Calculated properties

[B2GP-PLYP-D3(BJ)//ωB97X-D3(BJ)] gaseous MnCp(CO)2(PF3), name: dicarbonyl(cyclopentadienyl)(trifluorophosphine)manganese (remark: not checked against measurements; the double hybrid and the other functionals disagree; spin-contaminated): adiabatic electron affinity = -0.96 eV, vertical detachment energy (VDE) of the anion = -0.21 eV
[PW6B95-D3(BJ)//ωB97X-D3(BJ)] gas-phase reaction Ti(CH3)Cl3 + HCOOH → Ti(HCOO)Cl3 + CH4 (remark: the same calculation in ωB97M-V missed its lab check on transition metals' reaction enthalpies): enthalpy change from reactants to products at 298 K = -138.1 kJ mol⁻¹
[GGA-PBEsol] amorphous SiO2 with 4.1 OH per nm², band of the Si-C stretch of C bonded to two C and Si (mixed with the C-C stretch of CH bonded to two C; bend of CH bonded to two C; one mode per cell) at the reacting site after the step O-H* + SiPh(OMe)3 → O-SiPh(OMe)2* + MeOH, 1.5 nm² cell (remark: one small patch, and a learned potential made the glass; the product may have lower forms): mean internuclear distance r of the bonds taking part in the stretch = 1.837 Å
[PBE0-D3(BJ) on r²SCAN+rVV10 geometries] non-crystalline Ga2O3, reaction Ga-O + H2 → Ga-H + H-O of one molecule with one Ga-O bond, for one representative 1.92 Å Ga–O bond, attacked Ga coordinated by 5 O, leaving O by 3 Ga, at 113° and 115° to the breaking bond (remark: a learned potential made the glass; reducing the cations instead may be far more favourable): calculated Eg(Γ) of the product cell = 4.52 eV
[RPBE] single adsorbed indium atom on the uncovered (100) facet of c-TaN in its distorted geometry, adsorption only, no surface reaction (remark: the same calculation in r2SCAN+rVV10 missed its lab check; a soft, vacancy-free slab, unlike the real crystal): Eb = E_slab + E_atom − E_slab+atom = 1.64 eV
[HSE06 on r²SCAN geometries] interstitial W impurity in hydrogenated silicon carbonitride dielectric (amorphous SiCN:H, [H] = 39 at.%), charge +3, Fermi level at the gap centre, ⟨lowest-energy site⟩ averaged over the simulation cells (remark: not checked against measurements; the glass is a bond-switching model; the glass settled further in some cells): solution energy (atomic W reference) = 0.55 eV
[PBEsol ΔSCF on HSE06 geometries] SiO2 on 4H-SiC(1-100), C atom (bonded to 1 C at 1.33 Å and 3 Si at 1.97 to 1.99 Å; bonded to the added C; 0.2 Å into the 4H-SiC from the interface) at interstitial C (charge 0; 1.0 Å into the amorphous SiO2 from the interface) in a stack (remark: atoms' shifts narrowly missed their lab check; one small model of the interface; includes a wider rearrangement of the stack; atoms move off their sites): C 1s core-level shift relative to the mean binding energy inside defect-free 4H-SiC = 2.23 eV, initial-state component of the C 1s binding-energy shift, referenced to the average peak position inside pristine 4H-SiC = 1.72 eV, total minus initial-state C 1s core-level shift, both referenced to the mean line inside defect-free 4H-SiC = 0.51 eV
[DD-PBE0 on HSE06 geometries] zinc-blende GaAs, O–Se defect pair (OAs–SeAs), charge +1, spin 1/2, about Cs symmetry, nucleus: Ga with 2 As at 2.46 Å and 1 Se at 2.58 Å, with the most spin (remark: this charge is never the stable one; the isotropic part lacks core polarization): Fermi contact term for ⁶⁹Ga = 2177 MHz, dipolar hyperfine coupling T(⁶⁹Ga) (A∥ = A_iso + 2T) = 67.5 MHz
[DD-PBE0 on HSE06 geometries] diamond-cubic Ge (space group Fd-3m), vanadium (V, which isn't a vacancy) on Ge's site, at the measured lattice, charge -1, spin 1, about Td symmetry, nucleus: V with 4 Ge at 2.46 to 2.47 Å, part of the defect and with the most spin: spin density integrated over the atom's Voronoi cell = 2.143 electrons
[HSE06-D3(BJ)//r²SCAN+rVV10] adsorbate-free AlSb(110), reaction GaCl3(g) → GaCl2* + Cl* (dissociative adsorption; GaCl2 goes to the Sb atom and Cl to the Al atom) at two bonded surface atoms (bare Al and bare Sb), surface cell area 1.61 nm² (remark: r2SCAN+rVV10 missed its lab check on barriers; other bonds change too; the saddle may be that of another motion): reverse reaction barrier = 0.23 eV
[RPBE//rev-vdW-DF2] decomposition of surface-bound CH3C(CH)OH to surface-bound CH3C(C)OH and hydrogen adatom on Ir(100) (remark: not checked against measurements): ΔEr (each adsorbed species calculated separately) = -0.70 eV
[r²SCAN+rVV10] bare (110) facet of GaP, etch step CF4(g) → CF3 (near the surface, with no covalent bond to it) + F (on 1 Ga) (CF4 breaking its C-F bond), surface unit cell of 1.25 nm²: Bader atomic charge of the reacting gallium atom in the transition-state structure = 1.17 e, Bader atomic charge of the reacting carbon atom in the transition-state structure = 2.18 e, Bader atomic charge of the reacting fluorine atom in the transition-state structure = -0.71 e
[HSE] C (space group Fd-3m), Cr substitutional (CrC), energetically preferred configuration in each charge state: variation in defect formation energy with Fermi level at the top of the valence band, charge state -1, isotropic volume change of -1.5% = 449 meV, variation in defect formation energy with Fermi level at the top of the valence band, charge state -1, isotropic volume change of +1.5% = -440 meV, ΔEf at -2% biaxial strain in the (001) plane, lowest-energy defect orientation, q = -1, EF = E_VBM = 782 meV, ΔEf at +2% biaxial strain in the (001) plane, lowest-energy defect orientation, q = -1, EF = E_VBM = -1371 meV, change in defect formation energy at -1% strain under uniaxial stress along [110] for charge state -1, most favorable orientation, Fermi level at the VBM = 175 meV, change in defect formation energy at +1% strain under uniaxial stress along [110] for charge state -1, most favorable orientation, Fermi level at the VBM = -338 meV
[transition-state theory on RPBE with r²SCAN+rVV10's prefactor] a single Rh adatom at a B step (with a triangular microfacet) of Ag(111) (remark: the same calculation in r2SCAN+rVV10 missed its lab check on barriers; the adatom is metastable, as it's lower once it enters or rearranges the surface; only a scale, as the barrier is under 3 kT): k_terrace per path for hopping (T = 25 °C) = 1.6e+11 s⁻¹, k_terrace per path for hopping (T = 100 °C) = 2.7e+11 s⁻¹, k_terrace per path for hopping (T = 250 °C) = 4.8e+11 s⁻¹, k_terrace per path for hopping (T = 400 °C) = 6.6e+11 s⁻¹
[HSE06 (partly with r²SCAN force constants) + T-matrix and Boltzmann transport] wurtzite GaN (space group P63mc), interstitial Ta, charge +3, no free-carrier scattering, averaged over directions (remark: the same calculation in r2SCAN missed its lab check on dopants that give free carriers; the defect's scattering is probably a little low; rough, as a distortion around the defect is nearly unstable): threshold defect concentration (10% decrease in lattice thermal conductivity κ_lat, 300 K) = 1.1e+18 cm⁻³, threshold defect concentration (50% decrease in lattice thermal conductivity κ_lat, 300 K) = 1.6e+19 cm⁻³
[rev-vdW-DF2] adsorbate-free Ru(0001), band of the Ru-F stretch of F bonded to Mo and Ru (mixed with the antisymmetric Mo-F stretch of F bonded to Mo and Ru; 3 modes per cell) at the reacting site after the step MoF6 → MoF5* + F*, 1.0 nm² supercell (remark: such values missed their lab check in r2SCAN+rVV10; the product may have lower forms): intensity-weighted average harmonic wavenumber = 333 cm^-1
[harmonic transition-state theory on optB88-vdW//rev-vdW-DF2] the reaction Rh(acac)(cod)* → Rh(acac)* + cod* on Rh(211) precovered with 5.6 CH3 per nm², 1.78 nm² cell, acac: acetylacetonate, cod: 1,5-cyclooctadiene (remark: the same calculation in rev-vdW-DF2 missed its lab check on clean surfaces' barriers; the layer rearranges into a higher form than its reference, and a lower one may exist; a lower path may have been missed; DFT didn't follow the whole path; may be too fast, as any rise to the separated fragments isn't counted): log10 of the forward rate constant in s⁻¹ at 200 °C = -19.9, log10 of the forward rate constant in s⁻¹ at 300 °C = -14.2, log10 of the forward rate constant in s⁻¹ at 400 °C = -10.3, log10 of the reactive sticking coefficient at 300 °C, neglecting site blocking by the layer = -24.2
[vdW-DF2] atomic N adsorbed on the clean W-terminated WC(0001) surface, surface coverage 1.14 /nm² (remark: the same calculation in r2SCAN+rVV10 missed its lab check): adsorption energy (negative if bound) = -6.86 eV, E_ads (vs. ½ N2) = -1.74 eV
[HSE] substitutional hydrogen on an oxygen site, H_O, in amorphous indium gallium tin oxide (In:Ga:Sn = 1:1:1), sample of 6 electron-trapping sites, Fermi energy at the conduction band edge (remark: a learned potential made the glass; not checked against measurements): fraction of sites for which q = +1 is the stable charge state = 100 %
[r²SCAN] Si substituting for Hf at the (110) twin boundary in monoclinic HfO2, charge 0e, solute coverage 1/1.15 nm⁻² (remark: not checked against measurements): segregation energy at the most stable site, relative to a substitutional site in bulk HfO2 (negative = favorable segregation) = -1.21 eV
[optB88-vdW//rev-vdW-DF2] dissociation of adsorbed SiH2I2 into adsorbed SiH2I and I on the Co/Si-terminated CoSi2(110) surface (remark: the same calculation in rev-vdW-DF2 missed its lab check; it probably has a faster way to split): activation energy from the adsorbed reactant = 0.29 eV, apparent activation barrier, referenced to the gas-phase reactant = -0.73 eV
[harmonic transition-state theory on rev-vdW-DF2] the reaction Ir(C2H4)2(Cp)* + H* → Ir(C2H4)2* + CpH* on Si-terminated IrSi(011) (axes b < a < c) (remark: this method missed its lab check on barriers; the path may rise further; the barrier may be far too high, as the path may not begin at the reactant's lowest pose; only an estimate, as no saddle converged): common logarithm of the rate constant of the forward reaction in s⁻¹ per site, at 200 °C and unit coverages = -3.0, common logarithm of the rate constant of the forward reaction in s⁻¹ per site, at 300 °C and unit coverages = 0.2, common logarithm of the rate constant of the forward reaction in s⁻¹ per site, at 400 °C and unit coverages = 2.4, log10 of the backward rate constant in site⁻¹ s⁻¹ at 300 °C and unit coverages = -14.5
[r²SCAN on HSE06 geometries] diamond cubic Si (space group Fd-3m), Zn on Si's site next to interstitial Na, charge 0, spin 1/2, about Cs symmetry, nucleus: Si with 4 Si at 2.33 to 2.35 Å, 3.86 Å from the atom with the most spin (remark: probably depends on the cell's size): spin density integrated over the atom's Voronoi cell = 0.025 electrons
[PBEsol ΔSCF on r²SCAN+rVV10 geometries] clean bixbyite In2O3(111) surface, surface O atom (bonded to N of the adsorbate; 1.7 Å above the adsorbate-free surface's top heavy atom) beside reacted NF3 (split into NO (with O from the slab, on O) and 3 × F (on In)), at a coverage of 0.56/nm² (remark: its lab check passed, but had no case like this; other products may be lower; less sure, as electrons probably drifted into a level that the hole pulls down): EB(O 1s) (adsorbate-free surface E_vac = 0, calibrated to one experimental line) = 538.76 eV, O 1s binding energy shift relative to the substrate peak = 3.65 eV
[HSE06-D3(BJ)//r²SCAN+rVV10] β-Si3N4(0001) with Cl and NH coverages of 6.0 and 6.0 nm⁻², etch step (*N)2(*NH)SiCl + HF(g) + H2O(g) → (*N)2SiClF + *NH2 + H2O(g) (HF breaking the Si-N back bond (to *NH), with H2O as the proton's relay), 1.50 nm² supercell (remark: one edge is a state of the slab's back; the path runs on past a lower adduct): calculated thin-slab band gap including surface states after the reaction step and removal of any gaseous product = 4.97 eV, highest occupied orbital energy ε_HOMO of the slab relative to E_vac (post-step, any volatile product removed) = -7.20 eV, position of the slab's lowest empty electronic level after the step and loss of any gaseous product (vacuum level set to zero) = -2.23 eV
[ωB97M-V//r²SCAN+rVV10] clean w-ZnO(10-10), ligand transfer O* + SOF2 → O-SOF* + F*, which hands F to a top Zn atom (originally bonded to 3 O), surface unit cell of 1.34 nm² (remark: not checked against measurements): adsorption energy E_ads prior to reaction, with negative values for exothermic adsorption = -0.91 eV, energy of the product relative to the separated reactants = -2.33 eV
[HSE] monoclinic ZrO2 (space group P21/c), Ga–Si defect pair (GaZr–SiZr), energetically preferred configuration in each charge state (remark: not checked against measurements): relaxation volume in charge state -1 with the Fermi level at the valence band maximum = -2.6 Å3, relaxation volume (charge state -1, electron reservoir at the CBM) = -2.1 Å3, formation energy shift per percent of tensile biaxial (001) strain, q = -1, at EF = EV = 230 meV/%, formation energy change per unit tensile strain under [100] uniaxial stress, q = -1, EF at the valence band maximum = 58 meV/%
[PBEsol on r²SCAN geometries] Co_i in amorphous Y2O3, averaged over the lowest-energy site in each cell (remark: not checked against measurements; a learned potential made the glass; an electronic state is unsure): (+/0) donor level above the valence band = 2.51 eV
[rev-vdW-DF2] reaction Hf(MeCp)* → Hf(cyclo[C(CH2)CHCHCHCH])* + H* on Si-terminated HfSi(210) (axes b < c < a) (remark: the barrier may be too low, as DFT didn't follow the whole path): length of the breaking C-H bond in the transition state = 1.64 Å, magnitude of the TS imaginary frequency with the slab atoms held fixed = 860 cm^-1, q_Bader(ads) at the TS = 0.27 e, zero-point energy contribution to the forward activation barrier = -0.16 eV
[r²SCAN + T-matrix and Boltzmann transport] wurtzite AlN (space group P63mc), substitutional Cr on the Al site (CrAl), defect conc. 1E20/cm³, zero charge, 3 unpaired e⁻ (remark: this method missed its lab check; leaves out scattering by the defect's spin or reorientation): mean defect scattering rate of 2 THz phonons = 2.1 ns⁻¹, mean defect scattering rate of 3 THz phonons = 19 ns⁻¹, mean defect scattering rate of 4 THz phonons = 130 ns⁻¹, mean defect scattering rate of 6 THz phonons = 160 ns⁻¹, mean defect scattering rate of 8 THz phonons = 82 ns⁻¹, mean defect scattering rate of 12 THz phonons = 64 ns⁻¹
[binary-encounter-Bethe (BEB) theory on G0W0 levels//ωB97X-D3(BJ)] gaseous SnI, name: tin monoiodide (remark: this method missed its lab check): maximum total electron-impact ionization cross section = 11.2 Å²
[RPBE//rev-vdW-DF2] RuCl2(CO)3* + AlH2* → RuCl(CO)3* + AlH2Cl* step on the (110) surface of RuAl with mixed Al/Ru termination (remark: this method puts whole depositions too far uphill): ΔEr (each adsorbed species calculated separately) = -1.57 eV